Simulation summary

According to r2SCAN, triclinic W₂CuSmO₈ in P1̄ has a ρ of 7.58 g/cc and a decomposition energy (negative if stable) of 20 meV/atom. According to r2SCAN, tetragonal Mg₄OF₆ in P4₂/nmc has a hole polaron level depth (ε_pol − E_VBM) of 3.75 eV and a self-trapping energy E_ST of a hole of 1.823 eV. At the r2SCAN+rVV10 level, tetragonal ZnCN₂ in I4̄2d shows a ρ of 3.42 g/cc, a decomposition energy (negative if stable) of -122 meV/atom and an atomisation energy per atom of 4.90 eV per atom. At the r2SCAN+rVV10 level, MgHgCd2S4 in Pmn21 shows a ρ of 4.90 g/cc, a decomposition energy (negative if stable) of 27 meV/atom and an atomisation energy per atom of 3.04 eV per atom. According to r2SCAN, a (010)-oriented surface of orthorhombic NiFe₅ in Cmmm has a surface energy of 2.36 J/m^2. According to r2SCAN+rVV10, a (1̄11)-oriented surface of triclinic SnZnCu₂TeSe₃ in P1 (remark: may be polar) has a surface energy of 0.55 J/m^2. According to r2SCAN+rVV10, Naᵢ in cubic CdHg₃Te₄ in P4̄3m has a relaxation volume of one Na interstitial of 22.2 Å³ and a Na-induced change in net cell magnetic moment (one atom added) of 0.00 μ_B. According to HSE06+D3, rhombohedral BS has a calculated band gap E_g of 2.78 eV. When it is measured, the optical gap is 3.1 eV (rhombohedral (r-BS), powder, absorption onset at 400 nm, p-type, UV-vis absorption). At the LDA level, monoclinic Pt₂Ca₂Ge in C2/c shows a magnetization M of 0.00 μB/atom. According to r2SCAN, neutral V_B in orthorhombic LiB₆C in Amm2 (B-rich) has an E_f of 4.70 eV. At the r2SCAN+rVV10 level, a (001)-oriented surface of orthorhombic WCs₂O₄ in Pnma shows a valence band maximum below the vacuum level of 5.72 eV. According to r2SCAN, trigonal Bi₂Mg₂Ba in P3̄m1 (temperature: 300) has a lattice contribution to the thermal conductivity at 300 K, maximized over direction (Boltzmann equation, r2SCAN functional) of 6.75 W/(m·K), a κ_L (avg., isotopically pure, 300 K, r2SCAN-BTE) of 6.63 W/(m·K), a 4-phonon to total scattering rate ratio for heat-carrying modes (phonon BTE, r2SCAN, 300 K) of 20.1 %, a cutoff MFP giving half of the total lattice thermal conductivity at 300 K by the BTE with the r2SCAN meta-GGA of 42.0 nm, a r2SCAN-BTE κ_l ∥ a at 300 K of 6.75 W/(m·K) and a lattice thermal conductivity along the b axis at 300 K (BTE, r2SCAN) of 6.75 W/(m·K). According to r2SCAN+rVV10, the (0001) surface of Ge2P2Se5 in P-3m1 has a surface energy of 0.17 J/m^2. At the r2SCAN+rVV10 level, orthorhombic CuLaBaS₃ in Pnma shows a V/N of 23.4 Å3/atom. According to HSE06, La3YTi4O14 in R-3m has a calculated smallest direct band-gap energy E_g,dir of 4.52 eV, a ρ of 5.58 g/cc and a decomposition energy (negative if stable) of 47 meV/atom. At the HSE06 level, trigonal SnBi₄Te₇ in P3̄m1 shows a calculated band gap E_g of 0.67 eV.